First-principles data

At the rev-vdW-DF2 level, Pt in place of one Co atom 0.1 Å below the Co/Si-terminated CoSi(100) surface (remark: this method missed its lab check on pure metals; the clean slab may be magnetic) shows an E_f(Pt_Co) vs. solid Pt and FM bulk Co of -0.67 eV.